First-principles data

Compound; Space group; Theory; Result
tetragonal TiZnBi₂O₆; P4mm, tetragonal; r²SCAN+rVV10; "⟨q_Bader⟩(Bi) 1.93 e; ⟨q_Bader⟩(Zn) 1.32 e; ⟨q_Bader⟩(Ti) 2.27 e; ⟨q_Bader⟩(O) -1.24 e"
orthorhombic CoB; Pnma, orthorhombic; DFT (r2SCAN); "⟨q_Bader⟩(Co) 0.23 e; ⟨q_Bader⟩(B) -0.23 e"
AgGa5Te8; C2; r²SCAN+rVV10; "⟨q_Bader⟩(Ag) 0.09 e; ⟨q_Bader⟩(Ga) 0.68 e; ⟨q_Bader⟩(Te) -0.43 e"
RbNaPuCl6; P-31c; r²SCAN+U; "⟨q_Bader⟩(Rb) 0.90 e; ⟨q_Bader⟩(Na) 0.89 e; ⟨q_Bader⟩(Pu) 2.32 e; ⟨q_Bader⟩(Cl) -0.68 e"
trigonal Rh₂PdTe₆; P-31m, trigonal; r²SCAN+rVV10; "⟨q_Bader⟩(Pd) -0.18 e; ⟨q_Bader⟩(Rh) -0.21 e; ⟨q_Bader⟩(Te) 0.10 e"
tetragonal TlAs₄F₁₃; I-4, tetragonal; DFT (r2SCAN); "⟨q_Bader⟩(Tl) 0.95 e; ⟨q_Bader⟩(As) 2.08 e; ⟨q_Bader⟩(F) -0.71 e"
triclinic C₁₅H₁₅ClN₄O₄; P-1, triclinic; r²SCAN+rVV10; "⟨q_Bader⟩(C) 0.26 e; ⟨q_Bader⟩(H) 0.12 e; ⟨q_Bader⟩(O) -0.87 e; ⟨q_Bader⟩(N) -0.51 e; ⟨q_Bader⟩(Cl) -0.21 e"
hexagonal Zn₁₂Au₇Ba₂; P-6, hexagonal; DFT (r2SCAN); "⟨q_Bader⟩(Ba) 1.28 e; ⟨q_Bader⟩(Au) -0.97 e; ⟨q_Bader⟩(Zn) 0.35 e"
KHg2GaBr4; Fddd; r²SCAN+rVV10; "⟨q_Bader⟩(K) 0.86 e; ⟨q_Bader⟩(Hg) -0.01 e; ⟨q_Bader⟩(Ga) 1.40 e; ⟨q_Bader⟩(Br) -0.56 e"
monoclinic UCa₂Na₃Se₆; C2/m, monoclinic; r²SCAN+rVV10; "⟨q_Bader⟩(Na) 0.86 e; ⟨q_Bader⟩(Ca) 1.49 e; ⟨q_Bader⟩(U) 2.04 e; ⟨q_Bader⟩(Se) -1.26 e"
tetragonal Mo₅W₄Ta; P4/mmm, tetragonal; DFT (r2SCAN); "⟨q_Bader⟩(Ta) 0.63 e; ⟨q_Bader⟩(W) -0.07 e; ⟨q_Bader⟩(Mo) -0.07 e"
rhombohedral Ti₃Sb₂P₆O₂₄; R3, rhombohedral; DFT (r2SCAN); "⟨q_Bader⟩(Ti) 2.44 e; ⟨q_Bader⟩(Sb) 2.10 e; ⟨q_Bader⟩(P) 3.89 e; ⟨q_Bader⟩(O) -1.45 e"
rhombohedral Zr₂SbAs; R3m, rhombohedral; DFT (r2SCAN); "⟨q_Bader⟩(Zr) 1.53 e; ⟨q_Bader⟩(Sb) -1.29 e; ⟨q_Bader⟩(As) -1.76 e"
monoclinic Li₂SH₂Se; Pm, monoclinic; DFT (r2SCAN); "⟨q_Bader⟩(Li) 0.89 e; ⟨q_Bader⟩(H) -0.07 e; ⟨q_Bader⟩(Se) -0.79 e; ⟨q_Bader⟩(S) -0.85 e"
cubic NiCoTiMg; F-43m, cubic; DFT (r2SCAN); "⟨q_Bader⟩(Mg) 1.57 e; ⟨q_Bader⟩(Ti) 1.29 e; ⟨q_Bader⟩(Co) -1.31 e; ⟨q_Bader⟩(Ni) -1.55 e"
C10H8N12O2Zn2; C2/c; r²SCAN+rVV10; "⟨q_Bader⟩(Zn) 1.30 e; ⟨q_Bader⟩(C) 0.60 e; ⟨q_Bader⟩(O) -1.28 e; ⟨q_Bader⟩(N) -0.69 e; ⟨q_Bader⟩(H) 0.28 e"
C16H14CoN4O2S2; P-1; r²SCAN+rVV10; "⟨q_Bader⟩(Co) 1.30 e; ⟨q_Bader⟩(C) 0.31 e; ⟨q_Bader⟩(O) -1.19 e; ⟨q_Bader⟩(N) -1.37 e; ⟨q_Bader⟩(H) 0.09 e; ⟨q_Bader⟩(S) 0.20 e"
monoclinic Y₅LaSe₆; C2/m, monoclinic; DFT (r2SCAN); "⟨q_Bader⟩(La) 1.44 e; ⟨q_Bader⟩(Y) 1.70 e; ⟨q_Bader⟩(Se) -1.66 e"
V2WIr3; P4/mmm; DFT (r2SCAN); "⟨q_Bader⟩(V) 1.18 e; ⟨q_Bader⟩(W) 0.92 e; ⟨q_Bader⟩(Ir) -1.09 e"
C12H12Cl3FN4O3S; P1; r²SCAN+rVV10; "⟨q_Bader⟩(C) 0.36 e; ⟨q_Bader⟩(H) 0.27 e; ⟨q_Bader⟩(O) -1.42 e; ⟨q_Bader⟩(N) -1.34 e; ⟨q_Bader⟩(S) 3.36 e; ⟨q_Bader⟩(Cl) -0.20 e"
triclinic Na₅Ca₂Fe₃P₆O₂₄; P1, triclinic; r²SCAN+U; "⟨q_Bader⟩(Na) 0.90 e; ⟨q_Bader⟩(Ca) 1.65 e; ⟨q_Bader⟩(Fe) 2.02 e; ⟨q_Bader⟩(P) 3.87 e; ⟨q_Bader⟩(O) -1.55 e"
rhombohedral In₂Ru₃Nb₂; R-3m, rhombohedral; DFT (r2SCAN); "⟨q_Bader⟩(Nb) 1.24 e; ⟨q_Bader⟩(Ru) -1.00 e; ⟨q_Bader⟩(In) 0.26 e"
rhombohedral B₄C; -; DFT (r2SCAN); "⟨q_Bader⟩(B) 0.22 e; ⟨q_Bader⟩(C) -0.88 e"
tetragonal ZnPd₄Zr₅; P4/mmm, tetragonal; DFT (r2SCAN); "⟨q_Bader⟩(Zr) 1.41 e; ⟨q_Bader⟩(Pd) -1.51 e; ⟨q_Bader⟩(Zn) -1.00 e"
monoclinic RuEu₂LiO₆; P2₁/c, monoclinic; DFT (r2SCAN); "⟨q_Bader⟩(Li) 0.90 e; ⟨q_Bader⟩(Eu) 2.08 e; ⟨q_Bader⟩(Ru) 2.08 e; ⟨q_Bader⟩(O) -1.19 e"
tetragonal CuC₈H₁₆S₄Br; I4, tetragonal; r²SCAN+rVV10; "⟨q_Bader⟩(Cu) 0.53 e; ⟨q_Bader⟩(C) -0.10 e; ⟨q_Bader⟩(H) 0.07 e; ⟨q_Bader⟩(S) -0.04 e; ⟨q_Bader⟩(Br) -0.69 e"
Ca6AuZn; I4/mmm; DFT (r2SCAN); "⟨q_Bader⟩(Ca) 0.69 e; ⟨q_Bader⟩(Au) -2.25 e; ⟨q_Bader⟩(Zn) -1.91 e"
Li6GeI8; Fm-3m; r²SCAN+rVV10; "⟨q_Bader⟩(Li) 0.91 e; ⟨q_Bader⟩(Ge) 0.75 e; ⟨q_Bader⟩(I) -0.78 e"
hexagonal CoYP; P6₃/mmc, hexagonal; DFT (r2SCAN); "⟨q_Bader⟩(Y) 1.75 e; ⟨q_Bader⟩(Co) -0.50 e; ⟨q_Bader⟩(P) -1.25 e"
tetragonal Zn₃Ru₄; I4/mmm, tetragonal; DFT (r2SCAN); "⟨q_Bader⟩(Ru) -0.14 e; ⟨q_Bader⟩(Zn) 0.18 e"
orthorhombic Al₂ZnCa₂; Immm, orthorhombic; DFT (r2SCAN); "⟨q_Bader⟩(Ca) 1.30 e; ⟨q_Bader⟩(Zn) -1.52 e; ⟨q_Bader⟩(Al) -0.54 e"
orthorhombic PtNiCoFe; Pmmm, orthorhombic; DFT (r2SCAN); "⟨q_Bader⟩(Fe) 0.66 e; ⟨q_Bader⟩(Co) 0.29 e; ⟨q_Bader⟩(Ni) 0.02 e; ⟨q_Bader⟩(Pt) -0.98 e"